DFT results

r2SCAN on HSE06 geometries gives a vacancy of As next to a vacancy of Ga in zinc-blende GaAs (F-43m) (charge +1, spin 1/2, about Cs symmetry, nucleus: As with 3 Ga at 2.45 Å, with the most spin) (remark: sensitive to the k-mesh; the isotropic part lacks core polarization; in a test radical the isotropic part was over 25% off the all-electron value) a ⁷⁵As isotropic hfcc of 335 MHz and an axial hyperfine interaction parameter b for ⁷⁵As (where A∥ = a + 2b) of 135 MHz.